Computed values

isolated neutral C–Cr diatomic system, lowest-lying electronic state obtained / scalar-relativistic r2SCAN / highest occupied orbital energy (0.8 Å apart): -3.35 eV / highest occupied orbital energy (0.9 Å apart): -2.99 eV / highest occupied orbital energy (1 Å apart): -2.67 eV / highest occupied orbital energy (1.1 Å apart): -2.74 eV / highest occupied orbital energy (1.2 Å apart): -3.34 eV / highest occupied orbital energy (1.3 Å apart): -3.40 eV
an isolated pair of neutral Xe and Pb atoms, lowest electronic state found / scalar-relativistic r2SCAN / highest occupied orbital energy (1.5 Å apart): -3.58 eV / highest occupied orbital energy (1.6 Å apart): -3.61 eV / highest occupied orbital energy (1.8 Å apart): -3.62 eV / highest occupied orbital energy (2 Å apart): -3.63 eV / highest occupied orbital energy (2.2 Å apart): -3.67 eV / highest occupied orbital energy (2.4 Å apart): -3.72 eV
isolated neutral Ar–Ti diatomic system, lowest-lying electronic state obtained / scalar-relativistic r2SCAN / highest occupied orbital energy (1.1 Å apart): -3.99 eV / highest occupied orbital energy (1.2 Å apart): -3.34 eV / highest occupied orbital energy (1.3 Å apart): -3.15 eV / highest occupied orbital energy (1.4 Å apart): -3.10 eV / highest occupied orbital energy (1.5 Å apart): -3.14 eV / highest occupied orbital energy (1.6 Å apart): -3.24 eV
isolated neutral In–Ba diatomic system, lowest-lying electronic state obtained / scalar-relativistic r2SCAN / highest occupied orbital energy (0.35 Å apart): -2.75 eV / highest occupied orbital energy (0.4 Å apart): -3.37 eV / highest occupied orbital energy (0.45 Å apart): -5.93 eV / highest occupied orbital energy (0.5 Å apart): -6.37 eV / highest occupied orbital energy (0.6 Å apart): -5.05 eV / highest occupied orbital energy (0.7 Å apart): -3.81 eV
isolated neutral O–Ar diatomic system, lowest-lying electronic state obtained / scalar-relativistic r2SCAN / highest occupied orbital energy (1.4 Å apart): -6.48 eV / highest occupied orbital energy (1.5 Å apart): -6.58 eV / highest occupied orbital energy (1.6 Å apart): -6.67 eV / highest occupied orbital energy (1.8 Å apart): -6.92 eV / highest occupied orbital energy (2 Å apart): -7.15 eV / highest occupied orbital energy (2.2 Å apart): -7.40 eV
isolated neutral Rh–La diatomic system, lowest-lying electronic state obtained / scalar-relativistic r2SCAN / highest occupied orbital energy (1.4 Å apart): -3.13 eV / highest occupied orbital energy (1.5 Å apart): -3.14 eV / highest occupied orbital energy (1.6 Å apart): -3.17 eV / highest occupied orbital energy (1.8 Å apart): -3.31 eV / highest occupied orbital energy (2 Å apart): -3.48 eV
isolated neutral S–Rb diatomic system, lowest-lying electronic state obtained / scalar-relativistic r2SCAN / highest occupied orbital energy (1.8 Å apart): -3.20 eV / highest occupied orbital energy (2 Å apart): -4.21 eV / highest occupied orbital energy (2.2 Å apart): -4.61 eV / highest occupied orbital energy (2.4 Å apart): -4.31 eV
isolated system of two neutral sulfur atoms, lowest-lying electronic state obtained / scalar-relativistic r2SCAN / highest occupied orbital energy (1 Å apart): -3.38 eV / highest occupied orbital energy (1.1 Å apart): -3.57 eV / highest occupied orbital energy (1.2 Å apart): -3.84 eV / highest occupied orbital energy (1.3 Å apart): -4.18 eV / highest occupied orbital energy (1.4 Å apart): -4.54 eV / highest occupied orbital energy (1.5 Å apart): -4.91 eV
isolated neutral Mg–Hf diatomic system, lowest-lying electronic state obtained / scalar-relativistic r2SCAN / highest occupied orbital energy (1.2 Å apart): -3.32 eV / highest occupied orbital energy (1.3 Å apart): -3.05 eV / highest occupied orbital energy (1.4 Å apart): -3.61 eV / highest occupied orbital energy (1.5 Å apart): -3.29 eV / highest occupied orbital energy (1.6 Å apart): -3.31 eV / highest occupied orbital energy (1.8 Å apart): -3.76 eV
isolated neutral Ca–V diatomic system, lowest-lying electronic state obtained / scalar-relativistic r2SCAN / highest occupied orbital energy (1.8 Å apart): -3.54 eV / highest occupied orbital energy (2 Å apart): -3.40 eV / highest occupied orbital energy (2.2 Å apart): -3.11 eV / highest occupied orbital energy (2.4 Å apart): -2.84 eV
isolated neutral Xe–Tl diatomic system, lowest-lying electronic state obtained / scalar-relativistic r2SCAN / highest occupied orbital energy (1.5 Å apart): -2.65 eV / highest occupied orbital energy (1.6 Å apart): -2.66 eV / highest occupied orbital energy (1.8 Å apart): -2.64 eV / highest occupied orbital energy (2 Å apart): -2.61 eV / highest occupied orbital energy (2.2 Å apart): -2.59 eV / highest occupied orbital energy (2.4 Å apart): -2.60 eV
isolated neutral Ar–Tl diatomic system, lowest-lying electronic state obtained / scalar-relativistic r2SCAN / highest occupied orbital energy (2.2 Å apart): -2.59 eV / highest occupied orbital energy (2.4 Å apart): -2.65 eV / highest occupied orbital energy (2.6 Å apart): -2.70 eV / highest occupied orbital energy (2.8 Å apart): -2.75 eV / highest occupied orbital energy (3 Å apart): -2.79 eV / highest occupied orbital energy (3.25 Å apart): -2.83 eV